Computed values

K4AuI2Cl in Imma by DFT-PBEsol → electron band mass 0.76 m₀
CuSeTl in P6₃/mmc, no. 194 by TASK → electron band mass 0.25 m₀
Ba₃OP₂Zn in P4/mmm, no. 123, P = 1.5 GPa by DFT-HSE06 → electron band mass 0.45 m₀
Br₆PdS₂ in P1̄, no. 2, in the PdSe₂Br₆ lattice by SCAN+rVV10 → electron band mass 1.65 m₀
Cu₂GeSe₄Sr in I4̄2m, no. 121 by DFT-r2SCAN (remark: doubtful) → electron band mass 0.45 m₀
C₆H₁₀O₆ in C2, no. 5, P = 2 GPa by r2SCAN+D3(BJ) → electron band mass 7.00 m₀
AuInMg₂S₄ in I4̄2m, no. 121, (001) in-plane biaxial strain of +1% by DFT-HSE06 → electron band mass 0.21 m₀
In₂N₆Sc₃Y in Amm2, no. 38 by rSCAN → electron band mass 0.42 m₀